Calculated properties

formula  symmetry  case  theory  density of states within about 0.2 eV of the Fermi level [states/eV per atom]
La2BiTe  R-3m  (11-20) surface, 9.2 Å film  hybrid DFT (HSE06)  0.464
monoclinic V$_9$W  No. 11  (0 1 0) face, 4.2 Å slab  hybrid DFT (HSE06)  1.074
HfZrAs2S2  Imm2  (100) surface, 7.1 Å film  DFT (PBEsol)  0.240
monoclinic MoAs$_2$  No. 12  (0 1 0) face, 9.8 Å slab  DFT (PBEsol)  0.539
rhombohedral Zr$_2$PS$_2$  No. 166  nanosheet, 2 ML  rVV10  0.405
tetragonal CaRhN  No. 123  (1 1 0) face, 7.5 Å slab  hybrid DFT (HSE06)  0.319
trigonal AgAl$_5$  No. 164  -  DFT-LDA  0.393
LaSnSe  P4/nmm  (100) surface, 12.5 Å film  HSE12  0.343